Computed values

Task: estimate the HSE06@PBE result for a 2D sheet of Zr4N4Cl3I (remark: doubtful).
Answer: ionization energy 7.24 eV

Task: estimate the PBEsol result for a (100) film of YScN2 (about 8 Å thick ({110} on the underlying cubic axes), with Ga for the outermost Y).
Answer: ionization energy 4.48 eV